Compound; Space group; Functional; B_0 [GPa]
Zr8O3N2; C2/m; r²SCAN; 183
copper(II) chloride (CuCl2); I41/a; r²SCAN; 17